Simulation summary

Q: What does PBEsol give for HfNbVTiO8 [Pmmm]?
A: The average volume per atom is 11.1 Å³/atom.

Q: What does r2SCAN give for the (110) surface of HfSnS4 [Imma] (5.2 Å film)?
A: The average nearest-neighbor distance is 2.390 angstrom, the film thickness (nucleus to nucleus) is 3.545 angstrom and the minimum distance between any two atoms is 2.359 angstrom.

Q: What does PBE give for a (100)-oriented surface of yttrium scandium indium nitride YSc2In3N6 [C2/m] (film thickness 20.9 Å)?
A: The electron affinity χ is 2.94 eV.

Task: estimate the LDA result for the La-Bi compound La4Bi3 [I-43d].
Answer: average DOS within approximately ±0.4 eV of the Fermi level 0.892 states/eV per atom

Q: What does PBE give for the vanadium tantalum carbide VTaC2 [R-3m]?
A: The cell length a is 3.080 angstrom, the lattice constant c is 14.90 angstrom, the density ρ is 10.41 g/cm^3, the average nearest-neighbor distance is 2.153 angstrom and the minimum distance between any two atoms is 2.136 angstrom.

Q: What does PBEsol give for YRe2SiC [Cmcm]?
A: The calculated E_g is 0.00 eV.

Task: estimate the PBE result for a (010)-oriented surface of cobalt nickel fluoride CoNiF4 [Cmmm] (film thickness 13.3 Å).
Answer: electron affinity χ 5.91 eV

Q: What does r2SCAN give for a (001)-oriented surface of silver tungsten oxide Ag4WO4 [I4/mmm] (film thickness 9.7 Å)?
A: The calculated E_g is 1.69 eV.

Task: estimate the r2SCAN result for Ta_Ru× (site 1 of 2) in scandium tantalum ruthenium silicide ScTaRu2Si2 [Pmn21] (24-atom supercell).
Answer: average DOS within approximately ±0.4 eV of the Fermi level 0.514 states/eV per atom

Q: What does HSE03 give for a (110)-oriented surface of hafnium titanium oxide HfTiO4 [Pmc21] (film thickness 10.7 Å)?
A: The electron affinity χ is 3.87 eV.

Task: estimate the PBEsol result for Ga substituting for Cd in LiLaCdP2 [Pmmm] (25% Ga).
Answer: average DOS within approximately ±0.4 eV of the Fermi level 0.285 states/eV per atom

Q: What does PET-OMat-S (machine-learned potential) give for Cd3Hg3SeS2Te3 [Cm]?
A: The speed of sound (shear waves, polycrystal) is 1.395 km/s and the Θ_D (elastic) is 146.8 K.

Task: estimate the vdW-DF-cx result for a (100)-oriented surface of platinum palladium silicide PtPdSi2 [Pmn21] (film thickness 5.3 Å) (remark: doubtful: it includes the strain energy of another functional's geometry).
Answer: surface energy γ 1.84 J m⁻²

Task: estimate the PBE result for a (100)-oriented surface of Si5C2Ge3 [I-4m2] (film thickness 3.6 Å) (remark: doubtful: the gap is so narrow that the bands may be crossed or inverted).
Answer: calculated E_g 0.14 eV

Q: What does PBEsol give for a (100) film of manganese phosphide MnP (approximately 10 Å thick)?
A: The work function Φ is 4.90 eV.

Task: estimate the PBE result for V_P× (next to 1 Al and 3 In) in CuPt-ordered InAlP2 (28-atom supercell).
Answer: average outward displacement of the defect's nearest neighbors -0.208 angstrom and max. displacement of host atoms 0.436 angstrom